Computed values

crystal; symmetry; case; observed; functional; remark; result
ZnMg₅Te₆; P31m; -; -; PET-OMat-S+D3(BJ) (machine-learned potential); -; "κ_l,avg (300 K) 5.568 W/(m·K); lattice thermal conductivity perpendicular to the c axis at 300 K 5.240 W/(m·K); lattice thermal conductivity κ_L along c at 300 K 6.223 W/(m·K); isotopically pure lattice thermal conductivity κ_pure at 300 K, averaged over x, y and z 5.697 W/(m·K)"
SnSi₂; P2/m; -; -; PET-MAD-S 1.6 (machine-learned potential); -; "κ_l,avg (300 K) 22.55 W/(m·K); isotopically pure lattice thermal conductivity κ_pure at 300 K, averaged over x, y and z 24.41 W/(m·K)"
YLuNi2Sb2; P-4m2; -; -; r2SCAN meta-GGA; -; "κ_l,avg (300 K) 6.490 W/(m·K); lattice thermal conductivity perpendicular to the c axis at 300 K 6.553 W/(m·K); lattice thermal conductivity κ_L along c at 300 K 6.365 W/(m·K); isotopically pure lattice thermal conductivity κ_pure at 300 K, averaged over x, y and z 6.596 W/(m·K)"
SnGeO4; I-4m2; -; -; PET-OMAD-S (machine-learned potential); -; "κ_l,avg (300 K) 11.45 W/(m·K); lattice thermal conductivity perpendicular to the c axis at 300 K 11.73 W/(m·K); lattice thermal conductivity κ_L along c at 300 K 10.87 W/(m·K); isotopically pure lattice thermal conductivity κ_pure at 300 K, averaged over x, y and z 11.60 W/(m·K)"
Al₂GaP₃; P3m1; -; -; PET-MAD-S 1.6 (machine-learned potential); -; "κ_l,avg (300 K) 50.79 W/(m·K); lattice thermal conductivity perpendicular to the c axis at 300 K 57.82 W/(m·K); lattice thermal conductivity κ_L along c at 300 K 36.73 W/(m·K); isotopically pure lattice thermal conductivity κ_pure at 300 K, averaged over x, y and z 51.95 W/(m·K)"
AlBN₂; P-4m2; P = 2.5 GPa; -; PET-OMat-S (machine-learned potential); -; "κ_l,avg (300 K) 94.07 W/(m·K); lattice thermal conductivity perpendicular to the c axis at 300 K 102.3 W/(m·K); lattice thermal conductivity κ_L along c at 300 K 77.55 W/(m·K); isotopically pure lattice thermal conductivity κ_pure at 300 K, averaged over x, y and z 96.27 W/(m·K)"
B3 BeS; -; -; -; PET-OMat-S (machine-learned potential); -; "κ_l,avg (300 K) 166.3 W/(m·K); isotopically pure lattice thermal conductivity κ_pure at 300 K, averaged over x, y and z 179.8 W/(m·K)"
MoN₂; P-6m2; P = 10 GPa; -; PET-MAD-S 1.6 (machine-learned potential); -; "κ_l,avg (300 K) 231.8 W/(m·K); lattice thermal conductivity perpendicular to the c axis at 300 K 227.3 W/(m·K); lattice thermal conductivity κ_L along c at 300 K 240.9 W/(m·K); isotopically pure lattice thermal conductivity κ_pure at 300 K, averaged over x, y and z 329.4 W/(m·K)"
2H-SiC; P6₃mc; shear strain of +3% between the [1-100] and [0001] directions; "unstrained SiC (4H, P63mc): thermal conductivity = 345 W/(m K) (single crystal, along c, 300 K, semi-insulating); unstrained SiC (hexagonal (listed as wurtzite), P63mc): thermal conductivity = 4.9 W/(cm K); unstrained SiC (α, P63mc): thermal conductivity = 490 W/(m K) (in the basal plane)"; PET-OMAD-S (machine-learned potential); -; "κ_l,avg (300 K) 469.2 W/(m·K); lattice thermal conductivity perpendicular to the c axis at 300 K 499.8 W/(m·K); lattice thermal conductivity κ_L along c at 300 K 408.1 W/(m·K); isotopically pure lattice thermal conductivity κ_pure at 300 K, averaged over x, y and z 528.6 W/(m·K)"
B₇N₄P₃; I-4m2; P = 4.5 GPa; -; PET-OMAD-S (machine-learned potential); -; "κ_l,avg (300 K) 134.5 W/(m·K); lattice thermal conductivity perpendicular to the c axis at 300 K 162.9 W/(m·K); isotopically pure lattice thermal conductivity κ_pure at 300 K, averaged over x, y and z 147.4 W/(m·K)"
Hf₂N₂S; Immm; -; -; r2SCAN meta-GGA; doubtful: two programs disagree under PBEsol; "κ_l,avg (300 K) 17.66 W/(m·K); isotopically pure lattice thermal conductivity κ_pure at 300 K, averaged over x, y and z 17.86 W/(m·K)"
Mg3ZnO4; Pmm2; +3% biaxial strain in the (001) plane; -; PET-OMat-S (machine-learned potential); -; "κ_l,avg (300 K) 14.18 W/(m·K); isotopically pure lattice thermal conductivity κ_pure at 300 K, averaged over x, y and z 14.53 W/(m·K)"
SiP; P-3m1; -1% biaxial strain in the (0001) plane; -; PET-OMat-S+D3(BJ) (machine-learned potential); -; "κ_l,avg (300 K) 64.28 W/(m·K); lattice thermal conductivity perpendicular to the c axis at 300 K 93.06 W/(m·K); lattice thermal conductivity κ_L along c at 300 K 6.727 W/(m·K); isotopically pure lattice thermal conductivity κ_pure at 300 K, averaged over x, y and z 66.05 W/(m·K)"
Al₂GaAs₃; P3m1; (11-20)-plane biaxial strain: +2.4%; -; PET-OMat-S (machine-learned potential); -; "κ_l,avg (300 K) 29.74 W/(m·K); lattice thermal conductivity perpendicular to the c axis at 300 K 33.31 W/(m·K); lattice thermal conductivity κ_L along c at 300 K 22.61 W/(m·K); isotopically pure lattice thermal conductivity κ_pure at 300 K, averaged over x, y and z 30.08 W/(m·K)"
B₃P₂Sb; Imm2; -; -; PET-OMat-S (machine-learned potential); -; "κ_l,avg (300 K) 130.2 W/(m·K); isotopically pure lattice thermal conductivity κ_pure at 300 K, averaged over x, y and z 143.4 W/(m·K)"
MoZnO₄; P2/c; -; -; PET-OMAD-S (machine-learned potential); -; "κ_l,avg (300 K) 3.613 W/(m·K); isotopically pure lattice thermal conductivity κ_pure at 300 K, averaged over x, y and z 3.647 W/(m·K)"
zinc-blende CdTe; -; -; thermal conductivity = 0.06 W/(cm K) (zincblende); DFT (PBEsol); -; "κ_l,avg (300 K) 6.631 W/(m·K); isotopically pure lattice thermal conductivity κ_pure at 300 K, averaged over x, y and z 6.792 W/(m·K)"
NbMg₂N₃; C2/c; -; -; PET-MAD-S 1.6+D3(BJ) (machine-learned potential); -; "κ_l,avg (300 K) 27.28 W/(m·K); isotopically pure lattice thermal conductivity κ_pure at 300 K, averaged over x, y and z 27.68 W/(m·K)"
chalcopyrite CdSiAs₂; -; -; -; PET-OMat-S+D3(BJ) (machine-learned potential); -; "κ_l,avg (300 K) 5.762 W/(m·K); lattice thermal conductivity perpendicular to the c axis at 300 K 6.036 W/(m·K); lattice thermal conductivity κ_L along c at 300 K 5.214 W/(m·K); isotopically pure lattice thermal conductivity κ_pure at 300 K, averaged over x, y and z 5.844 W/(m·K)"
Al₂GaN₃; Immm; -1.6% strain applied along the [010] axis; -; PET-MAD-S 1.6 (machine-learned potential); -; "κ_l,avg (300 K) 21.13 W/(m·K); isotopically pure lattice thermal conductivity κ_pure at 300 K, averaged over x, y and z 21.30 W/(m·K)"
TiSiO₄; Cmmm; -; -; DFT (PBEsol); doubtful: two programs disagree under PBEsol; "κ_l,avg (300 K) 25.16 W/(m·K); isotopically pure lattice thermal conductivity κ_pure at 300 K, averaged over x, y and z 25.37 W/(m·K)"
ZrBa₆O₈; Fm-3m; -; -; PET-MAD-S 1.6+D3(BJ) (machine-learned potential); -; "κ_l,avg (300 K) 1.683 W/(m·K); isotopically pure lattice thermal conductivity κ_pure at 300 K, averaged over x, y and z 1.685 W/(m·K)"
Na3LaO3; Pm-3m; -; -; PET-OMAD-S (machine-learned potential); -; "κ_l,avg (300 K) 3.883 W/(m·K); isotopically pure lattice thermal conductivity κ_pure at 300 K, averaged over x, y and z 3.884 W/(m·K)"
sinoite (Si₂N₂O); -; -; -; PET-OMAD-S (machine-learned potential); -; "κ_l,avg (300 K) 65.51 W/(m·K); isotopically pure lattice thermal conductivity κ_pure at 300 K, averaged over x, y and z 66.48 W/(m·K)"
GeSi₅N₈; F-43m; -; -; PET-OMat-S (machine-learned potential); -; "κ_l,avg (300 K) 65.41 W/(m·K); isotopically pure lattice thermal conductivity κ_pure at 300 K, averaged over x, y and z 69.84 W/(m·K)"
In₃AlN₄; P-43m; -; -; DFT (PBEsol); -; "κ_l,avg (300 K) 70.53 W/(m·K); isotopically pure lattice thermal conductivity κ_pure at 300 K, averaged over x, y and z 71.47 W/(m·K)"
M'-TaLuO₄; P2/c; -; -; PET-OMat-S (machine-learned potential); -; "κ_l,avg (300 K) 5.429 W/(m·K); isotopically pure lattice thermal conductivity κ_pure at 300 K, averaged over x, y and z 5.432 W/(m·K)"
Ga2PSb; I-42d; -; -; PET-MAD-S 1.6 (machine-learned potential); -; "κ_l,avg (300 K) 25.45 W/(m·K); lattice thermal conductivity perpendicular to the c axis at 300 K 26.63 W/(m·K); lattice thermal conductivity κ_L along c at 300 K 23.11 W/(m·K); isotopically pure lattice thermal conductivity κ_pure at 300 K, averaged over x, y and z 26.41 W/(m·K)"
1T-HfS₂; -; -; -; r2SCAN+D3(BJ); -; "κ_l,avg (300 K) 13.84 W/(m·K); lattice thermal conductivity perpendicular to the c axis at 300 K 19.10 W/(m·K); lattice thermal conductivity κ_L along c at 300 K 3.311 W/(m·K); isotopically pure lattice thermal conductivity κ_pure at 300 K, averaged over x, y and z 13.94 W/(m·K)"
InSc₂N₃; C2/m; -; -; PET-OMAD-S (machine-learned potential); -; "κ_l,avg (300 K) 8.767 W/(m·K); isotopically pure lattice thermal conductivity κ_pure at 300 K, averaged over x, y and z 8.772 W/(m·K)"
AlGaAsSb; Pmm2; P = 3 GPa; -; PET-OMat-S (machine-learned potential); -; "κ_l,avg (300 K) 29.37 W/(m·K); isotopically pure lattice thermal conductivity κ_pure at 300 K, averaged over x, y and z 29.83 W/(m·K)"
rock-salt SrTe; -; -; -; DFT (PBEsol); -; "κ_l,avg (300 K) 9.444 W/(m·K); isotopically pure lattice thermal conductivity κ_pure at 300 K, averaged over x, y and z 9.757 W/(m·K)"